Simulation summary

AuCu$_{5}$Sn$_{6}$ in P$\bar{3}$m1, +1.5% equibiaxial strain in (10$\bar{1}$0) by PET-OMat-S (machine-learned potential) -> ΔE vs. the undeformed cell 2.744 meV per atom, mean in-plane stress (negative in compression) 1.362 GPa
SiO$_{2}$ in P6$_{2}$22, uniaxially strained by +1.5% along [1$\bar{1}$00], zero transverse strain by AM05 -> ΔE vs. the undeformed cell 1.745 meV per atom, uniaxial tensile stress (negative in compression) 3.017 GPa
Li6O2ClBr in P4/mmm, +1% biaxial strain in the (001) plane by MACE-MPA-0 (machine-learned potential) -> ΔE vs. the undeformed cell 0.828 meV per atom, mean in-plane stress (negative in compression) 1.050 GPa
Ir$_{5}$B$_{4}$ in P6$_{3}$/mmc, +3% biaxial (0001) strain at constant perpendicular cell length by PET-OMAD-S (machine-learned potential) -> ΔE vs. the undeformed cell 37.05 meV per atom, mean in-plane stress (negative in compression) 17.37 GPa
CPb$_{3}$ in P$\bar{4}$m2, +2% equibiaxial strain in (001) by PET-MAD-S 1.6 (machine-learned potential) -> ΔE vs. the undeformed cell 3.980 meV per atom, mean in-plane stress (negative in compression) 1.111 GPa
BaSrTi2O6 in R3m, +1% biaxial strain in the (0001) plane by PET-OMAD-S (machine-learned potential) -> ΔE vs. the undeformed cell 2.390 meV per atom, mean in-plane stress (negative in compression) 3.108 GPa
Ta$_{3}$W$_{4}$ in R3, sheared by +1.5% between the [1$\bar{1}$00] and [11$\bar{2}$0] axes by EAM (force field) -> ΔE vs. the undeformed cell 1.359 meV per atom, shearing stress (τ) 1.755 GPa
Nd$_{2}$AlGaO$_{6}$ in R$\bar{3}$, -1.5% equibiaxial strain in (0001) by SevenNet-l3i5 (machine-learned potential) -> ΔE vs. the undeformed cell 6.565 meV per atom, mean in-plane stress (negative in compression) -6.261 GPa
In$_{3}$GaSe$_{4}$ in P3m1, -1% equibiaxial strain in (11$\bar{2}$0) by PBE+D3(BJ) -> ΔE vs. the undeformed cell 1.077 meV per atom, mean in-plane stress (negative in compression) -0.590 GPa
Mo2S3Se in Imm2, -1.5% biaxial strain in the (001) plane by PBE+D3(BJ) -> ΔE vs. the undeformed cell 4.237 meV per atom, mean in-plane stress (negative in compression) -2.405 GPa
SnSi$_{7}$ in Pm, -1.5% biaxial (001) strain at constant perpendicular cell length by GFN1-xTB (tight binding) -> ΔE vs. the undeformed cell 6.228 meV per atom, mean in-plane stress (negative in compression) -2.991 GPa
NiSi in Pmmn, uniaxially strained by +2.4% along [010], zero transverse strain by PET-OMat-S (machine-learned potential) -> ΔE vs. the undeformed cell 4.134 meV per atom, uniaxial tensile stress (negative in compression) 4.624 GPa
PtNi3Si4 in R3, -4.5% biaxial strain in the (0001) plane by PET-OMat-S (machine-learned potential) -> ΔE vs. the undeformed cell 27.64 meV per atom, mean in-plane stress (negative in compression) -7.578 GPa
InAsO4 in P3121, +1.6% biaxial strain in the (0001) plane by PBEsol -> ΔE vs. the undeformed cell 0.106 meV per atom, mean in-plane stress (negative in compression) 0.540 GPa
MgPbO$_{2}$, free-standing 2D crystal, biaxially strained in plane by +3% by RPBE -> ΔE vs. the undeformed cell 17.51 meV per atom, mean in-plane stress (σ$_{xx}$ + σ$_{yy}$)/2 (negative in compression) 2.203 N/m
Rb$_{3}$Ge$_{3}$Br$_{2}$ClI$_{6}$ in Cm, -0.75% equibiaxial strain in (001) by MACE-MPA-0+D3(BJ) (machine-learned potential) -> ΔE vs. the undeformed cell 0.316 meV per atom, mean in-plane stress (negative in compression) -0.175 GPa